{"compound": "monoclinic NaPb₂IO₆", "space_group": "P2₁/c, monoclinic", "method": "DFT-r2SCAN", "single-axis rms displacement u_rms (Na, 298 K) [Å]": 0.108, "single-axis rms displacement u_rms (Pb, 298 K) [Å]": 0.113, "single-axis rms displacement u_rms (I, 298 K) [Å]": 0.074, "single-axis rms displacement u_rms (O, 298 K) [Å]": 0.120}
{"compound": "tetragonal La₃AuN", "space_group": "P4/mbm, tetragonal", "system": "recoil-free γ-ray resonance absorption by gold-197", "method": "r²SCAN+rVV10", "ΔEQ(Au) [mm/s]": -1.41, "electric field gradient Vzz at Au [×10²¹ V/m²]": -12.6, "η of the EFG at Au": 0.59}
{"compound": "trigonal Y₂CuAuGe₂", "space_group": "P3m1, trigonal", "method": "DFT-r2SCAN", "electric field gradient Vzz at Au [×10²¹ V/m²]": 28.9, "η of the EFG at Au": 0.00}
{"compound": "Rb2IrAgH6", "space_group": "P-3m1", "system": "193Ir Mössbauer spectrum", "method": "DFT-r2SCAN", "ΔEQ(Ir) [mm/s]": 1.39, "electric field gradient Vzz at Ir [×10²¹ V/m²]": 9.04, "η of the EFG at Ir": 0.00}
{"compound": "monoclinic NaAuSe₂", "space_group": "P2₁/c, monoclinic", "method": "DFT-r2SCAN", "modulus of the gold nuclear quadrupole coupling e²Qq/h [MHz]": 273, "position of the highest-frequency peak in the gold NQR spectrum [MHz]": 138}
{"compound": "monoclinic Ni₂RuIr", "space_group": "Cm, monoclinic", "system": "recoil-free γ-ray resonance absorption by iridium-193", "method": "DFT-r2SCAN", "ΔEQ(Ir) [mm/s]": -1.36, "electric field gradient Vzz at Ir [×10²¹ V/m²]": -8.56, "η of the EFG at Ir": 0.42}
{"compound": "monoclinic AgInSeS", "space_group": "Cc, monoclinic", "system": "In-site Mn (Mn_In), defect formation energy minimized over growth conditions", "method": "r²SCAN+rVV10 with HSE06 band edges", "remark": "further charges may be stable", "defect formation enthalpy with the Fermi energy at midgap [eV]": 0.71}
{"compound": "Ag2FeSiS4", "space_group": "Pc", "method": "DFT-r2SCAN", "single-axis rms displacement u_rms (Ag, 0 K) [Å]": 0.055, "single-axis rms displacement u_rms (Fe, 0 K) [Å]": 0.050, "single-axis rms displacement u_rms (Si, 0 K) [Å]": 0.049, "single-axis rms displacement u_rms (S, 0 K) [Å]": 0.053}
{"compound": "cubic calcium indium oxide", "space_group": "Fd-3m, cubic", "system": "interstitial O (Oᵢ)", "method": "r²SCAN with HSE06 band edges", "ε(2+/+) − Ev [eV]": 0.20}
{"compound": "rhombohedral InSbTe₂", "space_group": "R3m, rhombohedral", "system": "conduction electrons", "method": "HSE06 + SOC", "S (900 K, doping 1e+18 cm⁻³) [uV/K]": 2, "S (900 K, doping 1e+19 cm⁻³) [uV/K]": -8}
{"compound": "hexagonal InGaO3", "space_group": "P63/mmc", "system": "Cl on O's site, site 4f at 1/3 2/3 0.09, in the growth that favours it most", "method": "r²SCAN with HSE06 band edges", "remark": "further charges may be stable", "energy of formation for net charge +1 with the electron chemical potential at the VBM [eV]": -0.97}
{"compound": "monoclinic Ti₃Nb₂Co₂", "space_group": "C2/m, monoclinic", "method": "r²SCAN + SOC", "magnetocrystalline anisotropy constant [MJ/m³]": 0.029, "magnetocrystalline energy [meV per magnetic atom]": 0.0096}
{"compound": "orthorhombic BaMg₅Si₃", "space_group": "Cmcm, orthorhombic", "system": "conduction electrons", "method": "HSE06 + SOC", "S (300 K, doping 1e+21 cm⁻³) [uV/K]": -27}
{"compound": "K2CrPu2Se6", "space_group": "C2/m", "method": "DFT-HSE06", "calculated E_gap [eV]": 0.8}
{"compound": "orthorhombic HfPt₂Zn", "space_group": "Pmmn, orthorhombic", "method": "DFT-r2SCAN", "electric field gradient Vzz at Hf [×10²¹ V/m²]": 4.51, "modulus of the hafnium nuclear quadrupole coupling e²Qq/h [MHz]": 368, "position of the highest-frequency peak in the hafnium NQR spectrum [MHz]": 77.8, "electric field gradient Vzz at Pt [×10²¹ V/m²]": 6.41, "η of the EFG at Pt": 0.13}
{"compound": "monoclinic Ce₄TiO₄Se₄", "space_group": "C2/m, monoclinic", "method": "DFT-r2SCAN", "mean Bader charge on cerium atoms [e]": 2.03, "mean Bader charge on titanium atoms [e]": 1.89, "mean Bader charge on oxygen atoms [e]": -1.31, "mean Bader charge on selenium atoms [e]": -1.20}
{"compound": "Ruddlesden–Popper Sr3Ti2O7", "space_group": "I4/mmm", "method": "DFT-r2SCAN", "effective mass of the hole polaron [m_e]": 6.3}
{"compound": "trigonal Pd₂AuSn₂", "space_group": "P-3m1, trigonal", "method": "DFT-r2SCAN", "modulus of the gold nuclear quadrupole coupling e²Qq/h [MHz]": 271, "position of the highest-frequency peak in the gold NQR spectrum [MHz]": 136}
{"compound": "orthorhombic Sr₂NiAuIn₄", "space_group": "Amm2, orthorhombic", "method": "DFT-r2SCAN", "electric field gradient Vzz at Au [×10²¹ V/m²]": 9.10, "η of the EFG at Au": 0.61}
{"compound": "orthorhombic NiPt₃", "space_group": "Pmmm, orthorhombic", "method": "r²SCAN + SOC", "magnetocrystalline anisotropy constant [MJ/m³]": 0.78, "magnetocrystalline energy [meV per magnetic atom]": 0.28, "μ₀H_a [T]": 4.6, "magnetic hardness parameter κ": 2.32, "theoretical (BH)_max [kJ/m³]": 36}
{"compound": "Fdd2 Ba3P4(100) on Pnma CaSc2O4(001)", "method": "r²SCAN+rVV10", "work of separation [J m-2]": 0.95, "interface dipole (ID) [eV]": -0.77}
{"compound": "BaB2S3O13", "space_group": "Pnma", "method": "DFT-r2SCAN", "S a-axis RMS displacement at 298 K [Å]": 0.090, "root mean square displacement (RMSD) of S along the crystallographic b axis at 298 K [Å]": 0.097, "root mean square atomic displacement (S, ∥ c, 298 K) [Å]": 0.077, "O a-axis RMS displacement at 298 K [Å]": 0.118, "root mean square displacement (RMSD) of O along the crystallographic b axis at 298 K [Å]": 0.124, "root mean square atomic displacement (O, ∥ c, 298 K) [Å]": 0.104}
{"compound": "orthorhombic Bi₂W₂O₉", "space_group": "Pbcn, orthorhombic", "system": "antisite W on the Bi sublattice (W_Bi), defect formation energy minimized over growth conditions", "method": "r²SCAN with HSE06 band edges", "remark": "further charges may be stable", "energy of formation for net charge +3 with the electron chemical potential at the VBM [eV]": -5.81, "energy of formation for net charge +2 with the electron chemical potential at the VBM [eV]": -3.13}
{"compound": "Rb2AuF4", "space_group": "P4/mmm", "system": "197Au Mössbauer spectrum", "method": "DFT-r2SCAN", "ΔEQ(Au) [mm/s]": 2.41, "electric field gradient Vzz at Au [×10²¹ V/m²]": 22.7, "η of the EFG at Au": 0.00}
{"compound": "orthorhombic NbMoPt₆", "space_group": "Pmm2, orthorhombic", "method": "DFT-r2SCAN", "η of the EFG at Mo": 0.62}
{"compound": "BaMnGe", "space_group": "P4/nmm", "method": "r²SCAN + SOC", "orbital contribution to the Mn magnetic moment with spins oriented along the c axis [μ_B]": 0.008, "orbital moment μL of Mn for spins parallel to the a axis [μ_B]": 0.005}
{"compound": "Zr₃Ag/amorphous SiO₂ gate stack", "method": "DFT-r2SCAN", "remark": "a learned potential made the glass", "unrelaxed work of separation [J m-2]": 1.614}
{"compound": "Pnnm Bi2O2S(110) on Fm-3m Cs2ZrCl6(111)", "method": "r²SCAN+rVV10 with HSE06 band edges", "remark": "this method missed its lab check", "conduction band offset of Bi₂O₂S with respect to Cs₂ZrCl₆ [eV]": -1.26}
{"compound": "ThB2O5", "space_group": "C2/c", "system": "at 300 K", "method": "DFT-r2SCAN", "a-axis lattice thermal conductivity of a single 100 nm grain [W/m-K]": 2.8, "κL ∥ b (within one 100 nm grain) [W/m-K]": 2.1, "c-axis κph within one 100 nm crystallite [W/m-K]": 1.9}
{"compound": "trigonal IrPtSn₂", "space_group": "P-3m1, trigonal", "system": "recoil-free γ-ray resonance absorption by iridium-193", "method": "DFT-r2SCAN", "ΔEQ(Ir) [mm/s]": -3.78, "electric field gradient Vzz at Ir [×10²¹ V/m²]": -24.5, "η of the EFG at Ir": 0.00}
{"compound": "orthorhombic Bi₂GeO₅", "space_group": "Cmc2₁, orthorhombic", "system": "interstitial Ge (Geᵢ), defect formation energy minimized over growth conditions", "method": "r²SCAN with HSE06 band edges", "energy of formation for net charge +2 with the electron chemical potential at the VBM [eV]": -0.64}
{"compound": "tetragonal Mg₂IrPd", "space_group": "P4/mmm, tetragonal", "method": "DFT-r2SCAN", "modulus of the iridium nuclear quadrupole coupling e²Qq/h [MHz]": 187, "position of the highest-frequency peak in the iridium NQR spectrum [MHz]": 93.7}